Computed values

- NV$_{2}$ (P$\bar{3}$1m), Cr solute, rich limits from the elemental reference phases or the onset of spontaneous vacancy formation, neglecting secondary compound phases: RPBE on r2SCAN geometries (remark: the same calculation in r2SCAN missed its lab check) equilibrium E$_{a}$ for V-vacancy-assisted diffusion from the ground-state site, V-rich 4.78 eV, activation energy for V-vacancy-mediated diffusion at equilibrium under N-rich conditions, referenced to the most stable site 3.50 eV
- (111) surface of silicon with every outermost atom terminated by a single hydrogen atom, etch step (*Si)3Si• + IF5(g) → (*Si)3SiF + IF4(g) (the dangling bond taking F from IF5), simulation box with 1.15 nm² in-plane area: r2SCAN+rVV10 (remark: not checked against measurements) binding energy of the reactant to the surface (negative if bound) -0.36 eV, ΔE$_{rxn}$ with reactants and products at infinite separation -1.70 eV
- Ta-site Sb in amorphous Ta$_{4}$N, unweighted average over sites: DFT (r2SCAN) (remark: a learned potential made the glass) net Bader charge of Sb -0.78 e, V$_{Bader}$(Sb) 22.7 Å^3, local moment on the Sb atom 0 μ_B, nearest-neighbour distance from Sb 2.60 Å
- a 4-atom Bi cluster on bare β-Mo2N(001), unreacted with the surface: DFT-PBEsol (remark: the same calculation in r2SCAN+rVV10 missed its lab check; the heaped form may be barely stable, or a saddle) heaped or upright minus flat-lying energy difference 3.23 eV
- α-AlF3(01-12) with one added AlF3 unit, ligand transfer F* + Zn(acac)2 → acac* + ZnF(acac), which hands acac to the added Al atom (originally bonded to 5 F), 1.92 nm² cell: r2SCAN+rVV10 (remark: not checked against measurements; the product has a lower form) ΔE (separated reactants → separated products) 0.30 eV
- AlNi$_{3}$ (Pm$\bar{3}$m), randomly distributed Ni vacancies, 12.0 per 100 lattice sites, i.e. 16% of the Ni sublattice, ferromagnetic initialization: DFT-PBEsol (remark: any ferromagnetism of this host is weak, and may not be real; a cell changed shape, which a film might not allow) mean absolute local magnetic moment 0.04 μ_B, largest local magnetic moment magnitude 0.16 μ_B
- AlN, $\mathrm{Ti_{Al}}$, orientation-averaged, defect charge -1, spin moment 2 μ$_{B}$, neglecting scattering by free electrons and holes: r2SCAN + T-matrix and Boltzmann transport (remark: this method missed its lab check on dopants that give free carriers; the defect's scattering is probably a little low; leaves out scattering by the defect's spin or reorientation) defect density required to reduce the lattice thermal conductivity by 10% at room temperature 4.5e+18 cm^-3, defect density required to reduce the lattice thermal conductivity by 50% at room temperature 7.6e+19 cm^-3
- bond-breaking step CH$_{3}$CHCH$_{2}$* → CH$_{2}$CHCH$_{2}$* + hydrogen adatom on iridium (211) with a preadsorbed CO density of 7.3 nm⁻², slab area 1.09 × 10⁻¹⁴ cm² per cell: harmonic transition-state theory on rev-vdW-DF2 (remark: this method missed its lab check on clean surfaces' barriers; the layer rearranges into a higher form than its reference, and a lower one may exist; the layer rearranges into a lower form than its reference; the layer has a lower arrangement that the search missed; the barrier may be too high, as the path starts above the reactants' lowest state) log10 of the reverse reaction rate per site in s⁻¹ at unit coverages and 300 °C 7.1